DFT results

compound & symmetry & system & method & remark & formation energy from the elements [eV per atom] & observed \\
\hline
SrGe2As2 & R-3m & isolated sheet, thickness 1 layer & DFT (r2SCAN) & doubtful: it includes the strain energy of another functional's geometry & -0.4 & - \\
Ni2Si & P-62m & - & OFR2 & - & -0.5 & Ni2Si (Pnma): formation enthalpy -33.6 kcal/mol, or -0.486 eV/atom (298 K) \\
IrN2 & P21/c & - & SevenNet-l3i5 (machine-learned potential) & - & 0.4 & - \\
Mn3Fe3Co & R3m & - & DFT (r2SCAN) & not the ground state; doubtful & 0.1 & - \\
PbRu2O6 & P-31m & - & DFT (PBEsol) & - & -1.1 & - \\
GeSeTe & C2/m & - & r²SCAN+D3(BJ)+SOC & - & -0.1 & - \\
TiIrGe & Pnma & - & DFT (PBEsol) & - & -0.8 & - \\
SrMg5In6 & Cmmm & - & vdW-DF3-opt2 & doubtful: it includes the strain energy of another functional's geometry & -0.2 & - \\
Ba5CaO6 & C2/m & - & vdW-DF-C09 & doubtful: it includes the strain energy of another functional's geometry & -3.0 & - \\
Sr3Y2Pt4 & C2/m & - & DFT (PBEsol) & - & -0.7 & - \\
Ta3Nb3W4Mo2 & I4/mmm & - & DFT (r2SCAN) & - & -0.1 & - \\
Pb4SSeTe2 & C2/m & - & DFT (r2SCAN) & - & -0.6 & - \\
ZrI2Cl & Amm2 & - & PET-OMat-S+D3(BJ) (machine-learned potential) & - & -1.5 & - \\
Y3Ru2Zn & P4/mmm & - & DFT (r2SCAN) & - & -0.4 & - \\
ordered CdAl0.75Ga0.25AsS & R3m & - & SevenNet-0 (machine-learned potential) & - & -0.6 & - \\
Zr3Ni4Bi2Sb2 & I-42m & - & GAM & - & -0.2 & - \\
V7Ru & I4/mmm & - & DFT (PBEsol) & - & -0.2 & - \\
TaSn2S4Se2 & C2/m & - & MACE-MPA-0 (machine-learned potential) & doubtful: it includes the strain energy of another functional's geometry & -0.5 & - \\
ZrSn2Se6 & R-3 & - & DFT (r2SCAN) & doubtful: it includes the strain energy of another functional's geometry & -0.7 & - \\
Pt7Cu5 & Pmm2 & - & MS-PBEl & - & -0.1 & - \\
Zn5SeTe4 & I-4 & - & vdW-DF-cx & doubtful: it includes the strain energy of another functional's geometry & -0.3 & - \\
Cr2CoB2 & P4/mbm & - & SevenNet-l3i5 (machine-learned potential) & - & -0.4 & - \\
Ti2GaN & R3m & - & hybrid DFT (HSE06) & doubtful: it includes the strain energy of another functional's geometry & -1.3 & - \\
Nb5Ru6Pt & Immm & - & DFT (PBEsol) & - & -0.3 & - \\
HfTi2AlN & Cmcm & - & DFT (PBEsol) & - & -1.1 & - \\
Mg2Cd2ZnS5 & Imm2 & - & DFT (PBEsol) & - & -1.0 & - \\
Sr2Co3O5 & Immm & - & DFT (r2SCAN) & doubtful: it includes the strain energy of another functional's geometry & -1.8 & - \\
Y3LuAs2SbBi & Pm & - & BEEF-vdW & doubtful: it includes the strain energy of another functional's geometry & -1.2 & - \\
Au3In3Sn & R-3 & - & PET-OMat-S (machine-learned potential) & - & -0.2 & - \\
WReS4 & - & isolated sheet & DFT (r2SCAN) & - & -0.6 & - \\
AgBi2F8 & C2/m & - & DFT (PBEsol) & - & -2.0 & - \\
SrReF6 & Fm-3m & - & hybrid DFT (HSE06) & - & -3.0 & - \\